r2SCAN meta-GGA run on LuSi2 (Cmcm) finished: net magnetic moment μ = 0.00 μ_B/atom
r2SCAN meta-GGA run on monoclinic TaCu2LiO4 (C2/c) finished: net magnetic moment μ = 0.00 μ_B/atom
r2SCAN meta-GGA run on tetragonal PtLi2H2 (I4/mmm) finished: net magnetic moment μ = 0.00 μ_B/atom
r2SCAN meta-GGA run on cubic AlAg (P213) finished: net magnetic moment μ = 0.00 μ_B/atom
r2SCAN meta-GGA run on hexagonal ordered Sr0.5Ca0.5O (P63/mmc) finished: net magnetic moment μ = 0.00 μ_B/atom
r²SCAN+rVV10 run on rhombohedral PbBaSe2 (R-3m) finished: net magnetic moment μ = 0.00 μ_B/atom
optB86b-vdW run on monoclinic ordered Ta0.5Nb0.5S2 (P2/m) finished: net magnetic moment μ = 0.00 μ_B/atom
DFT (PBEsol) run on tetragonal GaZnMg (P4/nmm) finished: net magnetic moment μ = 0.00 μ_B/atom
optB86b-vdW run on monoclinic GaN2H6F3 (C2/m) finished: net magnetic moment μ = 0.00 μ_B/atom
rev-vdW-DF2 run on rhombohedral potassium trifluorostannate(II) (KSnF3) (R3c) finished: net magnetic moment μ = 0.00 μ_B/atom
r2SCAN meta-GGA run on BaTiO3 (P4bm) finished: net magnetic moment μ = 0.00 μ_B/atom
r2SCAN meta-GGA run on monoclinic Li2PoO3 (C2/c) finished: net magnetic moment μ = 0.00 μ_B/atom
r²SCAN+rVV10 run on NaCaI3 (Pnma) finished: net magnetic moment μ = 0.00 μ_B/atom
r²SCAN+rVV10 run on rhombohedral SnZrHfSrO6 (R3) finished: net magnetic moment μ = 0.00 μ_B/atom
r2SCAN meta-GGA run on BaNi2Sn (P63/mmc) finished: net magnetic moment μ = 0.00 μ_B/atom
r2SCAN meta-GGA run on rhombohedral Ca2AsBr (R-3m) finished: net magnetic moment μ = 0.00 μ_B/atom
r2SCAN meta-GGA run on hexagonal Be3Ni2Mg (P6/mmm) finished: net magnetic moment μ = 0.00 μ_B/atom
r2SCAN meta-GGA run on orthorhombic Sn2HgCaO6 (Pmn21) finished: net magnetic moment μ = 0.00 μ_B/atom
r2SCAN meta-GGA run on rhombohedral TiTh2CrN6 (R3) finished: net magnetic moment μ = 0.00 μ_B/atom
r²SCAN+rVV10 run on KCaI3 (Pnma) finished: net magnetic moment μ = 0.00 μ_B/atom
DFT (PBEsol) run on orthorhombic lithium indium disulfide (LiInS2) (Cmmm) finished: net magnetic moment μ = 0.00 μ_B/atom
r2SCAN meta-GGA run on rutile hafnium(IV) oxide finished: net magnetic moment μ = 0.00 μ_B/atom
r²SCAN+rVV10 run on monoclinic YLiO2 finished: net magnetic moment μ = 0.00 μ_B/atom
HSE06 hybrid DFT run on WAl2 (Fm-3m) finished: net magnetic moment μ = 0.68 μ_B/atom